Calculated properties

PET-OMat-S (machine-learned potential) run on TiF₂ (titanium difluoride) in Fm-3m (remark: without LO-TO splitting) finished: highest phonon wavenumber at q = 0 (without LO–TO splitting) = 326 cm^-1
PET-MAD-S 1.6 (machine-learned potential) run on intermetallic AuAg₂Cd in P-3m1 (remark: without LO-TO splitting) finished: highest phonon wavenumber at q = 0 (without LO–TO splitting) = 156 cm^-1